Simulation summary

NaYbIrH6 (F-43m) / hybrid DFT (HSE06) / theoretical smallest direct band-gap energy Eg,dir: 1.73 eV / theoretical band gap in the presence of spin-orbit coupling: 1.16 eV / theoretical minimum direct band gap with spin-orbit coupling: 1.16 eV